First-principles data

Compound  Symmetry  Case  Method  Remark  Result
monoclinic ordered Hf₀.₅Zr₀.₅O₂  Pc  at 12 GPa  GLLB-SC  -  m_h* (harmonic average over directions) 1.447 m0
tetragonal ordered Cd₀.₅Zn₀.₅O  P4̄m2  +1.5% uniaxial strain along [100], other dimensions held  PET-MAD-S 1.6 (machine-learned potential)  -  lowest zone-centre optic mode frequency (negative when imaginary) 102.8 cm⁻¹
orthorhombic ordered PbS₀.₂Se₀.₄Te₀.₄  Imm2  -  rev-vdW-DF2  doubtful: it includes the strain energy of another functional's geometry  formation energy per atom -0.49 eV per atom
1T-chromium disulfide  -  -  rVV10  without LO-TO splitting  ω_max(Γ) 322 cm⁻¹
monoclinic ordered Si₀.₅Ge₀.₅  Cm  -0.8% biaxial strain in the (010) plane  GFN1-xTB (tight binding)  -  E_strain 1.408 meV atom⁻¹; mean in-plane stress (negative in compression) -1.229 GPa
berlinite AlPO4  P3221  +6.75% shear strain between [0001] and [11-20]  HSE06@PBE  -  calculated smallest direct gap 7.466 eV
hexagonal Au₂In  P6₃/mmc  -  revPBE  -  formation energy per atom -0.11 eV per atom
orthorhombic ordered NbW₀.₅Mo₀.₅S₄  Pmm2  +3% uniaxial strain along [100]  PBE+D3(BJ)  -  a-axis length 3.330 angstrom; b 11.89 angstrom; cell length c 5.572 angstrom; ρ 5.434 g/cm³; average nearest-neighbor distance 2.421 angstrom; minimum distance from S to its nearest neighbors 2.401 angstrom
Mn4Se3Te  -  sheet, +1.5% uniaxial strain along a shortest lattice vector  SevenNet-0 (machine-learned potential)  -  E_strain 0.834 meV atom⁻¹; σ_2D (uniaxial, tensile positive) 0.543 N/m
CrFeO3  R-3  -  PBE  -  volume 10.0 A^3/atom
rhombohedral HgPtF₆  R3̄m  -  PBEsol  -  lowest zone-centre optic mode frequency (negative when imaginary) -60.22 cm⁻¹
theta-CuGa₂  -  -  PW91  -  density of states within about 0.2 eV of the Fermi energy 0.262 states/eV per atom; average band velocity magnitude at E_F 10.65 10⁵ m/s
trigonal SnSi₅C₆  P3m1  +0.75% biaxial strain in the (0001) plane  PBE  -  m_h* (harmonic average over directions) 0.620 m0; E_strain 1.930 meV atom⁻¹; mean in-plane stress (negative in compression) 3.644 GPa
zinc-blende ZnS  -  +1.5% shear strain between [001] and [110]  PBEsol  -  average nearest-neighbor distance 2.316 angstrom; minimum distance from S to its nearest neighbors 2.316 angstrom; d_max from S to its first coordination shell 2.325 angstrom
orthorhombic HfCrN₂  Pmm2  -  PET-OMat-S (machine-learned potential)  without LO-TO splitting  ω_max(Γ) 615 cm⁻¹
rhombohedral YGa₃O₆  R3  -3% biaxial strain in the (0001) plane  MACE-MPA-0 (machine-learned potential)  -  volume 10.7 A^3/atom
cubic double perovskite strontium chromium rhenium oxide  -  -1.5% biaxial strain in the (111) plane  CHGNet 0.3.0 (machine-learned potential)  -  volume 12.2 A^3/atom
tetragonal SrHCl (strontium hydride chloride)  P4/nmm  -  PBE+D3(BJ)  -  ε(0) 8.8
hexagonal HfNb₅N₆  P6̄m2  +1.2% uniaxial strain along [11-20]  optB86b-vdW  -  density of states within about 0.4 eV of the Fermi energy 0.248 states/eV per atom
orthorhombic FeNi₂Pt  Pmmm  -  PBE  -  density of states within about 0.2 eV of the Fermi energy 1.027 states/eV per atom; average band velocity magnitude at E_F 2.771 10⁵ m/s; degree of spin polarisation around E_F -55.86 %; largest atomic spin magnetic moment 2.816 Bohr magnetons
monoclinic Ba₄ZrSnO₈  C2/m  -  PBEsol  doubtful  m_h* (harmonic average over directions) 1.665 m0
Hf2S3Se  P3m1  -  PBE+D3(BJ)  -  volume 22.3 A^3/atom
Fe6PtNi  P4/mmm  -1% biaxial strain in the (001) plane  EAM (force field)  doubtful: it relaxed to a cell whose proportions differ from the given one's by over 8%  volume 11.5 A^3/atom
tetragonal NiAg₃  P4/mmm  -  EAM (force field)  -  lowest zone-centre optic mode frequency (negative when imaginary) 84.50 cm⁻¹
MoS₂ (molybdenum(IV) sulfide)  -  isolated sheet, +1% uniaxial strain along a shortest lattice vector  PBEsol  -  CBM effective mass 0.44 m0
Cd2SSe  P3m1  -  r2SCAN  -  formation energy per atom -0.77 eV per atom
trigonal ordered W₀.₂₅Mo₀.₇₅S₁.₇₅Te₀.₂₅  P3m1  +1% biaxial strain in the (0001) plane  MACE-MPA-0+D3(BJ) (machine-learned potential)  -  volume 18.7 A^3/atom
monoclinic PbCrSi  C2  -  PBEsol  -  net spin moment 0.67 Bohr magnetons per atom
tetragonal ordered In₀.₈Ga₀.₂As₀.₄P₀.₆  I4̄m2  -  PBEsol  -  CBM effective mass 0.03 m0
KCrAs  P4/nmm  -  LDA  -  density of states within about 0.2 eV of the Fermi energy 0.831 states/eV per atom; largest atomic spin magnetic moment 2.230 Bohr magnetons
cubic IrCoNiAl  F4̄3m  -  PET-OMat-S (machine-learned potential)  -  arithmetic mean of the Voigt and Reuss shear moduli 54.20 GPa; Young's modulus (Voigt–Reuss–Hill average) 149.1 GPa; elastic stiffness constant C11 213.6 GPa; elastic stiffness constant C12 193.3 GPa; elastic stiffness constant C44 135.8 GPa; ν_H 0.376
Ti2TaNi2PdGe3  Amm2  -1.5% biaxial strain in the (001) plane  vdW-DF  -  volume 15.2 A^3/atom